Calculations on RbBaOF [P4/mmm] with r2SCAN+rVV10 yield a formation energy from the elements of -2.8 eV atom⁻¹.

Calculations on OsSi2 [C2/m] with r²SCAN yield a formation energy from the elements of -0.4 eV atom⁻¹. In experiments on OsSi2 (Cmce), the formation enthalpy is -24.6 kcal/mol (298 K).

Calculations on rosiaite-type CaSb2O6 with HSE06 yield a formation energy from the elements of -1.9 eV atom⁻¹.

Calculations on CsCdScSe3 [Cmcm] with r2SCAN+rVV10 yield a formation energy from the elements of -1.5 eV atom⁻¹.

Calculations on BaMg2Cd2 [I4/mmm] with PBEsol yield a formation energy from the elements of -0.2 eV atom⁻¹.

With r²SCAN, we obtain for Sr3PbN [Pm-3m] a formation energy from the elements of -0.8 eV atom⁻¹.

Calculations on CdTiO3 [R3c] with r²SCAN yield a formation energy from the elements of -2.5 eV atom⁻¹. Experiment gives CdTiO3 (hexagonal, R-3) a formation enthalpy of -1186.6 kJ/mol (298 K).

Calculations on V4MoO13 [P1] with r²SCAN yield a formation energy from the elements of -2.4 eV atom⁻¹.

With r2SCAN+rVV10, we obtain for RbRuAs [P4/nmm] a formation energy from the elements of -0.4 eV atom⁻¹.

Calculations on Ti5Te2 [I4/mmm] with r2SCAN+D4 yield a formation energy from the elements of -0.4 eV atom⁻¹.

Calculations on YP3 [R-3m] with r2SCAN+rVV10 yield a formation energy from the elements of -0.8 eV atom⁻¹.

Calculations on CsK2Sb [Fm-3m] with r2SCAN+rVV10 yield a formation energy from the elements of -0.6 eV atom⁻¹.

Calculations on InGaS2 [P-1] with r2SCAN+rVV10 yield a formation energy from the elements of -0.7 eV atom⁻¹.

Calculations on AgZnPO4 [I-4] with PBEsol yield a formation energy from the elements of -1.6 eV atom⁻¹.

With r2SCAN+rVV10, we obtain for ZrCl2F [Cmcm] a formation energy from the elements of -2.6 eV atom⁻¹.

Calculations on Ta2Nb [Fmmm] with r²SCAN yield a formation energy from the elements of 0.0 eV atom⁻¹.